Within SevenNet-0 (machine-learned potential), a F atom occupying an O lattice site (F_O) in cubic Ba2YSnO6 in No. 225 (1 in 18) is found to have a substitution energy E_sub of -3.24 eV. Within optB86b-vdW, a Nb atom occupying a Hf lattice site (Nb_Hf) (site 1 of 2) in triclinic Hf4TaSe10 in No. 2 (1 in 8) is found to have a density of electronic states g(E) within roughly 0.4 eV on either side of the Fermi level of 0.336 states/eV per atom. An In atom occupying a Sn lattice site (In_Sn) in hexagonal CaZnSn in No. 186 (1 in 8) was studied in r2SCAN, where its a-axis lattice constant equals 4.642 Å, its cell parameter along the c axis equals 7.605 Å, its average distance from the impurity site to the 10 nearest atoms equals 3.085 Å and its ΔV/V (per-atom volumes) equals 0.287 %. Within HSE06, the (110) surface of Ba2HoNbO6 in Fm-3m (11.9 Å film) is found to have a net spin moment of 0.40 Bohr magnetons per atom.